compound	symmetry	system	method	remark	result
the reaction SiH2I2* → SiH2I* + I* on Co/Si-terminated CoSi(100) precovered with 3.2 Me-amd per nm²	-	1.56 nm² cell, Me-amd: N,N'-dimethylacetamidinate	harmonic transition-state theory on RPBE//rev-vdW-DF2	it may split as it lands; the layer has a lower arrangement that the search missed; the saddle has no imaginary mode on a rigid slab; the saddle is mainly another motion than the bond's breaking; the reactant is unbound in this method, so this means little	lg(k_fwd/s⁻¹) at 200 °C -3.9; lg(k_fwd/s⁻¹) at 300 °C -1.1; lg(k_fwd/s⁻¹) at 400 °C 0.8
amorphous InGaZnO_x (In/Ga/Zn molar ratio 5/1/3)	-	Zn atom (bonded to 5 O; 3.91 Å from the defect) at two interstitial H from a split H2 (charge 0; as one H on metal and a hydroxyl; the metals nearest to either H are Zn at 1.7 Å, Zn at 2.0 Å, In at 2.5 Å, In at 2.6 Å and In at 2.6 Å)	r2SCAN	such values missed their lab check; a learned potential made the glass	⁶⁷Zn quadrupolar coupling constant C_Q 12.1 MHz; η (EFG) 0.41
N interface diffusion at the Ru(0001) ∥ TiN(111) CSL interface (Ti termination)	-	matched at 16:13 surface cells, rotated by 13.9°, TiN strained by 0.3% and 0.3%	PBEsol	the same calculation in r2SCAN missed its lab check; an idealized interface	sum of migration energy along [2-1-10] and any defect formation energy 2.53 eV; sum of migration energy along [01-10] and any defect formation energy 2.53 eV; minimum activation energy over directions, referenced to bulk diffusion 1.46 eV; activation energy in the easiest direction minus the bulk value, plus the segregation energy -1.51 eV
InGaZnO4 (amorphous)	-	Ga atom (bonded to 4 O; 3.61 Å from the defect) at interstitial H (charge -1; as H on metal; nearest metals Ga at 1.7 Å, Zn at 1.7 Å, Zn at 2.7 Å, Ga at 3.3 Å and Ga at 3.3 Å)	HSE06 on r2SCAN geometries	such values missed their lab check; a learned potential made the glass; usually not the lowest form at this charge; includes a lasting rearrangement of the glass	⁷¹Ga quadrupole coupling constant (C_Q) 25.8 MHz
wurtzite gallium nitride	-	boron–iron complex (B_Ga–Fe_Ga), charge 0, spin 5/2, about C1 symmetry, nucleus: Ga with 4 N at 1.95 to 1.96 Å, 3.22 Å from the atom with the most spin	HSE06	the isotropic part lacks core polarization	gallium-69 contact hyperfine constant 6.43 MHz; dipolar hyperfine coupling T(⁶⁹Ga) (A∥ = A_iso + 2T) 0.93 MHz
cubic ruthenium aluminide	Pm-3m	vacancy-mediated migration of antimony, starting from Sb on Ru's site and a vacancy of Ru, whose lowest pair has Sb moved to Al's site	optB86b-vdW on r2SCAN geometries	not checked against measurements; may not be converged with the cell's size; the host rearranges differently round the pair and the lone vacancy	binding energy of the solute–vacancy pair (positive values mean binding) 0.54 eV
bare InAs(110)	-	etch step *InCl + Cl2(g) → *InCl-Cl + Cl (on 1 As), where Cl is shared with In (Cl2 splitting its Cl-Cl bond; once the site has reacted with 1 Cl2), 1.57 nm² cell	HSE06-D3(BJ)//r2SCAN+rVV10	not checked against measurements; other bonds change too	relative energy of the most energetically favourable product found for the same dissociation (separated reactants taken as zero, bonding possibly unlike that in the equation) -2.62 eV
Ru(PF3)2* → Ru(PF3)* + PF3* on the (110) face of CsCl-type RuSi, Ru/Si-terminated, with an Si precoverage of 14.4 per nm²	-	0.97 nm² cell	optB88-vdW//rev-vdW-DF2	the same calculation in rev-vdW-DF2 missed its lab check on clean surfaces' barriers; the surface itself rearranges; the layer rearranges into a higher form than its reference, and a lower one may exist; the barrier may be too high, as the path starts above the reactants' lowest state	Ea from the adsorbed reactant 1.85 eV
cubic purple plague	Fm-3m	vacancy-mediated migration of nickel, on Al's site, paired with a vacancy of Al	r2SCAN	not checked against measurements	binding energy of the solute–vacancy pair (positive values mean binding) 0.35 eV
monoclinic ScAl7N8	Cm	gold-on-aluminum substitution (Au_Al), an ordered alloy, on the 2a site with 4 N neighbours at a mean 1.91 Å, with the pure elements as reservoirs	rev-vdW-DF2 with HSE06 band edges	not checked against measurements	ΔHf (EF = E_VBM + Eg/2) 7.02 eV; ground-state defect charge for EF − EV = Eg/2 -2 e
Si-terminated MoSi2(10-11) slab (hexagonal bulk structure) with MoBr3 adsorbed	-	-	RPBE//rev-vdW-DF2	the same calculation in rev-vdW-DF2 missed its lab check on binding energies; the surface itself rearranges; some starts fell apart, so it may be short-lived	adsorption Gibbs free energy ΔG_ads(T, p) at T = 200 °C and p = 10 Pa, harmonic approximation -0.81 eV; adsorption Gibbs free energy ΔG_ads(T, p) at T = 300 °C and p = 10 Pa, harmonic approximation -0.51 eV; adsorption Gibbs free energy ΔG_ads(T, p) at T = 400 °C and p = 10 Pa, harmonic approximation -0.21 eV
F-covered Si(111) at 11.7 F atoms/nm², starting from the clean (2×2) reconstruction with adatoms and rest atoms	-	reaction 1/2 F2(g) → F(surface), 1.53 nm² cell	r2SCAN+rVV10	this method missed its lab check on metals; a rebuilt layer, which a real surface needn't reach	avg. reaction energy, zero to current coverage -4.69 eV; ΔEr averaged over the coverage interval starting at 10.4 nm⁻² and ending at this coverage -4.59 eV
amorphous InGaZnO_x (In/Ga/Zn molar ratio 3/2/1)	-	H atom (neighbours In at 1.85 Å (which has 5 O), In at 1.87 Å (4 O); nearest O at 2.34 and 2.46 Å) at interstitial H (charge -1; as H on metal; nearest metals In at 1.8 Å, In at 1.9 Å, In at 2.7 Å, In at 3.0 Å and Zn at 3.2 Å)	HSE06 on r2SCAN geometries	such values missed their lab check, which had only other elements; a learned potential made the glass; usually not the lowest form at this charge	C_Q(²H) 0.066 MHz; η (EFG) 0.34
pristine Ru(0001) slab	-	band of the Si-H stretch of SiH bonded to three Ru (one mode per cell) at the reacting site before the step SiH3* → SiH2* + H* (earlier: SiH4 dissociates at its bond to H), 1.0 nm² cell	rev-vdW-DF2	such values missed their lab check in r2SCAN+rVV10; other bonds also changed, which the equation doesn't show	harmonic normal-mode frequency 2140 cm⁻¹
amorphous indium gallium tin oxide (In:Ga:Sn = 1:1:1 in atomic ratio) with interstitial hydrogen	-	Fermi level at the conduction band minimum, against ½H2	HSE06 (relaxed in HSE06)	a learned potential made the glass; not checked against measurements; some of its traps are shallow in r2SCAN, and may ionise in a larger cell	std. dev. of formation energy over sites, q = -1 0.38 eV
ligand redistribution TaI5(g) + TiCl4(g) → TaClI4(g) + TiCl3I(g)	-	-	r2SCAN-D4//ωB97X-D3(BJ)	not checked against measurements	ΔrH(298 K) -9.6 kJ/mol